Computed values

compound  space group  system  functional  remark  result
TiSi  #62  V_Ti-V_Si divacancy  PBEsol + transition-state theory with r²SCAN vibrations  the same calculation in r2SCAN missed its lab check on diffusion in compounds; the path runs obliquely to this direction  log10 of the defect's own diffusion coefficient in cm²/s at 300 °C (along c) -17.8
amorphous Al2O3 bearing OH, in a rearranged configuration  -  recoil ejection of H2O from the surface, 1.923 eV center-of-mass recoil of H2O along the outward normal, with its O atom 1.98 Å below the highest atom and 1 O-Al bond to the substrate, cell area 1.11 nm², T = 0 K, one trajectory  r²SCAN molecular dynamics  may be off, as the trajectory didn't conserve energy well; a learned potential made the glass  gain in potential energy (at 206.8 fs) 1.48 eV
reaction Rh(EtCp)(cod)* → Rh(cod)* + (EtCp)* on Rh(211) precovered with 7.9 O per nm²  -  1.78 nm² cell, cod: 1,5-cyclooctadiene  harmonic transition-state theory on optB88-vdW//rev-vdW-DF2  the same calculation in rev-vdW-DF2 missed its lab check on clean surfaces' barriers; any barrier to entering the layer is left out; may be too fast, as any rise to the separated fragments isn't counted  log10 of the reaction probability per collision from the gas (300 °C, if the layer doesn't block it) 0.0
NiSi  Pnma  Br trapped at a vacancy of Ni, Br next to 5 Ni and 3 Si, one Si atom moved from its own site to a site of Ni, including the vacancy's formation, Br taken from HBr with release of H2, removed Ni referred to the pure element  RPBE on rescaled r²SCAN geometries  not checked against measurements  solution energy (without zero-point energy) 5.92 eV; solution energy (with zero-point energy from r2SCAN) 5.92 eV
HfO2  #29  carbon at the oxygen position (C(O)), charge +3, at a 4-fold site of O, C1 symmetry, local vibrational mode: the highest of 2  DFT (r2SCAN)  its lab check passed, but had no case like this  isotope shift of the harmonic wavenumber (¹³C in place of ¹²C at the defect's C) -24.8 cm-1; isotope shift of the harmonic wavenumber (¹⁸O in place of ¹⁶O at an O 1.40 Å from the defect's C) -14.0 cm-1
amorphous In-Ga-Zn-O (In:Ga:Zn = 1:1:4)  -  In atom (bonded to 5 O at 2.08 to 2.27 Å), melt-quench model no. 6, without defects  HSE06 on r²SCAN geometries  such values missed their lab check, which had only other elements; a learned potential made the glass  quadrupole coupling C_Q of ¹¹⁵In -184 MHz
parallel-plate capacitor of wurtzite-type Al0.67Sc0.33N(0001) with both Mo(110) plates grounded  -  8 cation planes thick, ordered alloy with zigzag chains of the rarer cation, bcc Mo strained to fit the film, single domain, with Y in place of all the outermost cations at its top interface  TASK on r²SCAN+rVV10 geometries  not checked against measurements; an interface reacted; carriers spilled into the film in r2SCAN+rVV10, so barriers and fields reflect a pinned band edge, not the interface  difference between the polarities in the two interfaces' mean electron barrier (polarized up minus down) 1.01 eV
beta-Si3N4  -  carbon–titanium defect pair (C(Si)–Ti(Si)), charge -1, spin 1/2, about Cs symmetry, nucleus: Si with 4 N at 1.67 to 1.75 Å, 3.01 Å from the atom with the most spin, mean of 2 alike  r²SCAN on HSE06 geometries  the isotropic part lacks core polarization  isotropic ²⁹Si hyperfine coupling a -24.0 MHz; axial ²⁹Si hyperfine coupling b (A∥ = a + 2b) -1.61 MHz
amorphous In-Ga-Zn-O (In:Ga:Zn = 1:2:1)  -  Zn atom (bonded to 4 O at 1.91 to 1.97 Å), melt-quench model no. 6, without defects  DFT (r2SCAN)  such values missed their lab check; a learned potential made the glass; the sign means little, as η is near 1  quadrupole coupling C_Q of ⁶⁷Zn 15.2 MHz; field-gradient asymmetry η 0.95
a-Ga2O3  -  O atom (bonded to 3 Ga; 2.92 Å from the defect) at an O vacancy (charge 0; the missing O was bonded to 3 Ga; nearest metals Ga at 1.4 Å, Ga at 1.5 Å, Ga at 2.3 Å, Ga at 3.3 Å and Ga at 3.3 Å)  HSE06 on r²SCAN geometries  such values missed their lab check; a learned potential made the glass  quadrupole coupling C_Q of ¹⁷O 5.63 MHz
cubic diamond (C)  -  antimony substitutional (Sb(C)), charge 0, spin 1/2, about C3v symmetry, nucleus: Sb with 7 C at 1.87 to 2.58 Å, part of the defect and with the most spin  hybrid DFT (HSE06)  the cell is far too small for this state  quadrupole coupling eQVzz/h of ¹²¹Sb 45.9 MHz; field-gradient asymmetry η 0.00; net spin on the atom (in its Voronoi cell) 0.055 electrons; net s spin on the atom (in its PAW sphere) 0.002 electrons; net p spin on the atom (in its PAW sphere) 0.033 electrons; net d spin on the atom (in its PAW sphere) 0.021 electrons
Si2CN4  Aea2  W on C's site  r²SCAN with HSE06 band edges  spin-orbit coupling matters here, and is left out; less sure for a partly filled d or f shell; the host's gap may be too narrow  transition level above valence band (+2/+1) 1.88 eV; transition level below conduction band (+2/+1) 3.90 eV; transition level above valence band (+1/0) 2.37 eV; transition level below conduction band (+1/0) 3.40 eV; transition level above valence band (0/-1) 3.02 eV; transition level below conduction band (0/-1) 2.76 eV